amorphous InGaZnO4 (cooled at 270 K/ps), O atom (bonded to 3 Ga; 3.06 Å from the defect) at an O vacancy holding one H (charge -1; as H on metal; the missing O was bonded to 2 In and 1 Ga; nearest metals Ga at 1.6 Å, In at 2.1 Å, In at 2.7 Å, Ga at 3.5 Å and Ga at 3.6 Å); r²SCAN (remark: such values missed their lab check; a learned potential made the glass; it may ionize in a larger cell; metals trap two of the electrons, and in HSE06 such forms are almost never as stable as charge +1); ¹⁷O QCC (C_Q) 6.93 MHz; electric field gradient asymmetry parameter 0.39